Computed values

PBEsol predicts that InN2Nb [P4/mmm] (remark: doubtful: the cell and its end members may not have kept one structure) has an InN–NbN mixing energy (Fm-3m endmembers as reference) of 290.4 meV per atom.